Simulation summary

Within DFT (PBE), In₂GaAlO₆ (space group R3) is found to have an elastic stiffness coefficient c13 of 85.38 GPa, an elastic stiffness coefficient c33 of 231.7 GPa, an elastic stiffness coefficient c44 of 67.12 GPa, a νH of 0.291, a longitudinal sound velocity vl (polycrystalline) of 6.482 km/s and an isotropic aggregate VS of 3.516 km/s.